DFT results

Ru(0001)-(2×2) with 0.25 ML of O in hcp sites, surface Ru atom (bonded to H, O and 9 Ru; 1.2 Å below the adsorbate-free surface's top heavy atom) beside reacted PhSH (split into C6H5S (on O and Ru) and H (on Ru)), 0.99 nm⁻² coverage; PBEsol ΔSCF on r2SCAN+rVV10 geometries (remark: its lab check passed, but had no case like this; other products may be lower); Ru 3d5/2 core-level binding energy (CLBE, Fermi-level reference, aligned to one measured peak): 280.09 eV; Ru 3d5/2 core-level shift with respect to the substrate line: 0.10 eV
clean RuAl(110), surface Ru atom (bonded to 6 Al and 4 Ru, and to Cl of the adsorbate; 0.1 Å above the adsorbate-free surface's top heavy atom; one of 2 alike) beside reacted BCl3 (split into BCl2 (on Ru) and Cl (on Al and Ru)), 1.00 nm⁻² coverage; PBEsol ΔSCF on r2SCAN+rVV10 geometries (remark: its lab check passed, but had no case like this; its calibration, in a metal, may not carry over; other products may be lower); Ru 3d5/2 core-level binding energy (CLBE, Fermi-level reference, aligned to one measured peak): 278.68 eV